DFT results

We ran HSE06 on Ni2PtY3 in P4/mmm (remark: without LO-TO splitting) and found that its highest optical phonon frequency at Γ is 179 cm⁻¹.
When RhFr2F5 in P4/mmm (-1% isotropic strain within the (001) plane) is calculated with LDA, the total magnetic moment per atom is 0.04 μB/atom.
When ordered Ga0.2Al0.8As0.6P0.4 in R3m is calculated with PBEsol, the average volume per atom is 21.8 Å³/atom.
We ran PBEsol on InAl5Sb6 in C222 and found that its heat of formation is -0.10 eV per atom.
When ordered LaIn0.5Ga0.5 in P4/mmm is calculated with PBEsol, the direction-averaged ρλ is 24.34 10⁻¹⁶ Ω m², the ρλ figure of merit for basal-plane transport is 23.98 10⁻¹⁶ Ω m², the c-axis resistivity scaling figure of merit (ρ0λ) is 25.11 10⁻¹⁶ Ω m², the Poisson's ratio from the Hill-averaged bulk and shear moduli is 0.308, the vL (polycrystal) is 3.570 km/s and the polycrystalline shear wave velocity is 1.880 km/s.
We ran PBEsol on Au4Pd6LaBa in Immm and found that its electronic density of states near the Fermi level (within about 0.4 eV) is 0.489 states/eV per atom, its isotropic shear modulus μ (Hill approximation) is 52.62 GPa, its Hill Young's modulus EH is 139.0 GPa, its Poisson's ratio from the Hill-averaged bulk and shear moduli is 0.321, its vL (polycrystal) is 4.050 km/s and its polycrystalline shear wave velocity is 2.079 km/s.
When PdSi2P3 in Imm2 is calculated with PBEsol, the average volume per atom is 18.1 Å³/atom.
We ran LDA on Y2AsBi in P4/nmm and found that its electronic density of states near the Fermi level (within about 0.2 eV) is 0.251 states/eV per atom.
We ran r2SCAN on SnCr2FeO6 in R3 (remark: without LO-TO splitting) and found that its highest optical phonon frequency at Γ is 625 cm⁻¹.
When Ti2CoSi in F-43m (on the lattice of Ti2CoGa) is calculated with PBEsol, the lowest zone-center optical phonon frequency (negative if imaginary) is 190.4 cm⁻¹.
When InAlBi2 in Pmmn is calculated with BEEF-vdW, the average volume per atom is 29.5 Å³/atom.
When ZnAgCaSi2 in I-4m2 (+3% isotropic strain within the (001) plane) is calculated with LDA, the lowest zone-center optical phonon frequency (negative if imaginary) is 55.95 cm⁻¹.
We ran PBEsol on Fe3N2 in I4/mmm (remark: not the ground state) and found that its total magnetic moment per atom is 0.00 μB/atom.
When double perovskite TaLa2NaO6 (uniaxial strain ∥ [100]: +3%) is calculated with r2SCAN, the strain energy is 5.902 meV/atom and the uniaxial stress (tension positive) is 4.576 GPa.
We ran PBEsol on Al2In in R-3m (remark: doubtful) and found that its Fermi velocity averaged over the Fermi surface is 10.89 10⁵ m/s.
We ran WC on KClF2 in P6_3/mmc and found that its theoretical Eg^dir is 3.350 eV.